When the etch step *ReO2 + *O → ReO3(g) (the Re is an adatom, and takes O from the terrace) on Re(0001) with its terrace covered by 3.8 O per nm² (lateral cell area of 1.05 nm²) is calculated with RPBE//r2SCAN+rVV10 (remark: not checked against measurements; a higher saddle may lie on the way), the activation barrier is 1.02 eV and the reverse barrier (from the adsorbed products) is 0.58 eV.

We ran transition-state theory on RPBE//r2SCAN+rVV10 on the reaction Ge2H6(g) + H* → GeH3* + GeH4(g) (exchange with a surface group; the molecule's Ge atom gives one of its own H atoms to the leaving group, and takes the surface's) at a surface Si atom that is rebonded to a step on Si(001)-(2×1)-H surface with SB steps (rebonded) (4.73 nm² slab cell) (remark: not checked against measurements) and found that its log10 of the rate of crossing the barrier in s⁻¹ (from the gas at 1 Torr, per free site, 400 °C) is -9.3, its log10 of the rate of crossing the barrier in s⁻¹ (from the gas at 1 Torr, per free site, 600 °C) is -6.3, its log10 of the rate of crossing the barrier in s⁻¹ (from the gas at 1 Torr, per free site, 800 °C) is -4.4 and its log10 of the rate of crossing the barrier in s⁻¹ (from the gas at 1 Torr, per free site, 1000 °C) is -3.1.

When the decomposition of adsorbed Al(N(CH₃)₂)2Cl to adsorbed Al(N(CH₃)₂)2 and adsorbed Cl on RuAl(110) terminated by both Al and Ru is calculated with harmonic transition-state theory on rev-vdW-DF2 (remark: this method missed its lab check on barriers), the log10 of the forward rate constant in s⁻¹ (200 °C) is 9.5, the log10 of the forward rate constant in s⁻¹ (300 °C) is 10.1, the log10 of the forward rate constant in s⁻¹ (400 °C) is 10.5, the log10 of the backward rate constant in s⁻¹ (300 °C, per site at unit coverages) is 12.8 and the log10 of the reaction probability per collision from the gas (300 °C) is 0.0.

We ran transition-state theory on r2SCAN+rVV10 on the reaction N-H* + WF6 → N-WF5* + HF (first ligand exchange) on α-cristobalite SiO2(101) with 4.9 NH2 per nm² (1.63 nm² cell) (remark: this method missed its lab check on barriers; the products lie above the transition state; the surface is metastable, as it has a lower form) and found that its log10 of the rate constant of crossing the barrier in s⁻¹ (from the adsorbed state, 300 °C) is 7.3 and its log10 of the rate constant of crossing the barrier in s⁻¹ (from the adsorbed state, 400 °C) is 8.0.